At the AM05 level, cubic TiHfMgBaO<sub>6</sub> (space group F-43m) shows a formation enthalpy of -2.97 eV atom⁻¹. At the LDA level, trigonal silicon(IV) selenide (space group P3<sub>1</sub>21) shows a theoretical direct band gap of 1.767 eV.